First-principles data

Compound & System & Functional & Remark & Result \\
\hline
ferroelectric Pca2_1 HfO2(001) film sandwiched between W(110) electrodes under short-circuit conditions & 8 cation planes thick, bcc W strained to fit the film, abrupt single-domain model, polarization counted from cubic fluorite, with 1/2 O added for each outermost cation at its top interface, polarized away from the top interface, planes counted from the interface that the polarization points away from & r2SCAN+rVV10 & not checked against measurements & out-of-plane polar cation-anion offset in cation plane 7 0.31 Å \\
wurtzite Al0.86B0.14N(0001) thin-film capacitor with its top and bottom Ta(111) electrodes shorted together & 8 cation planes thick, ordered alloy with zigzag chains of the rarer cation, bcc Ta strained to fit the film, single domain, planes counted from the interface that the polarization points away from & r2SCAN+rVV10 & not checked against measurements; an electrode reconstructed; an interface reacted & out-of-plane polar cation-anion offset in cation plane 7 0.55 Å; out-of-plane polar cation-anion offset in cation plane 8 0.59 Å \\
ferroelectric Pca2_1 ZrO2(001) film sandwiched between Mo(110) electrodes under short-circuit conditions & 8 cation planes thick, bcc Mo strained to fit the film, abrupt single-domain model, polarization counted from cubic fluorite, with 1/2 O added and 1/2 H added for each outermost cation at its top interface, polarized away from the top interface, planes counted from the interface that the polarization points away from & r2SCAN+rVV10 & not checked against measurements & out-of-plane polar cation-anion offset in cation plane 7 0.29 Å \\
short-circuited capacitor of tetragonal P4mm BaTiO3 (001) between a SrO-terminated SrRuO3(001) bottom electrode and an Al(001) top electrode & 17 cation planes thick, ending in TiO2, cubic perovskite SrRuO3 and fcc Al strained to fit the film, abrupt single-domain model, polarized away from the top interface, planes counted from the interface that the polarization points away from & r2SCAN+rVV10 & not checked against measurements; an electrode reconstructed & out-of-plane polar cation-anion offset in cation plane 7 0.16 Å; out-of-plane polar cation-anion offset in cation plane 8 0.14 Å; out-of-plane polar cation-anion offset in cation plane 9 0.16 Å; out-of-plane polar cation-anion offset in cation plane 10 0.14 Å; out-of-plane polar cation-anion offset in cation plane 11 0.15 Å; out-of-plane polar cation-anion offset in cation plane 12 0.14 Å \\
a shorted capacitor of wurtzite Al0.67Sc0.33N (0001) on Pt(111) and under Au(111) & 8 cation planes thick, ordered alloy with zigzag chains of the rarer cation, fcc Pt and fcc Au strained to fit the film, abrupt single-domain model, polarized toward the top interface, planes counted from the interface that the polarization points away from & r2SCAN+rVV10 & not checked against measurements & out-of-plane polar cation-anion offset in cation plane 7 0.48 Å; out-of-plane polar cation-anion offset in cation plane 8 0.54 Å \\
wurtzite Al0.67Sc0.33N(0001) thin-film capacitor with its top and bottom Mo(110) electrodes shorted together & 8 cation planes thick, ordered alloy with zigzag chains of the rarer cation, bcc Mo strained to fit the film, abrupt single-domain model, with 1/3 H added for each outermost cation at its top interface, polarized away from the top interface, planes counted from the interface that the polarization points away from & r2SCAN+rVV10 & not checked against measurements & out-of-plane polar cation-anion offset in cation plane 7 0.51 Å; out-of-plane polar cation-anion offset in cation plane 8 0.54 Å \\
short-circuited MIM structure (insulator: wurtzite Ga0.67Sc0.33N(0001), electrodes: CoAl(110)) & 8 cation planes thick, ordered alloy with zigzag chains of the rarer cation, CsCl-type CoAl strained to fit the film, abrupt single-domain model, planes counted from the interface that the polarization points away from & r2SCAN+rVV10 & not checked against measurements; the electrode is strained by up to 6.6% & out-of-plane polar cation-anion offset in cation plane 7 0.59 Å; out-of-plane polar cation-anion offset in cation plane 8 0.65 Å \\
a shorted capacitor of wurtzite Zn0.67Mg0.33O (0001) between Zr-ended ZrB2(0001) electrodes & 8 cation planes thick, ordered alloy with zigzag chains of the rarer cation, AlB2-type ZrB2 strained to fit the film, single domain, planes counted from the interface that the polarization points away from & r2SCAN+rVV10 & not checked against measurements; an interface reacted & out-of-plane polar cation-anion offset in cation plane 7 0.69 Å; out-of-plane polar cation-anion offset in cation plane 8 -1.96 Å \\
ferroelectric t-BaTiO3(001) (P4mm) between (001)-oriented platinum plates with no voltage across them & 17 cation planes thick, ending in TiO2, fcc Pt strained to fit the film, abrupt single-domain model, with Sn in place of all the outermost cations at its top interface, polarized toward the top interface, planes counted from the interface that the polarization points away from & r2SCAN+rVV10 & not checked against measurements & out-of-plane polar cation-anion offset in cation plane 7 0.18 Å; out-of-plane polar cation-anion offset in cation plane 8 0.18 Å; out-of-plane polar cation-anion offset in cation plane 9 0.18 Å; out-of-plane polar cation-anion offset in cation plane 10 0.18 Å; out-of-plane polar cation-anion offset in cation plane 11 0.18 Å; out-of-plane polar cation-anion offset in cation plane 12 0.18 Å \\